GGA-PBEsol run on WTiSn2Se8 (C2/m), -0.5% biaxial strain in the (001) plane (remark: doubtful: the average over energy may be far from the value at the Fermi level itself, and can even change the other way) finished: D(E) averaged from about 0.4 eV below to about 0.4 eV above EF = 0.467 states/eV per atom